Calculations on AgBiTe2 [R-3m] with r²SCAN with spin-orbit coupling yield a r2SCAN+SOC band gap of 0.00 eV and a r2SCAN topological gap of 0.00 eV.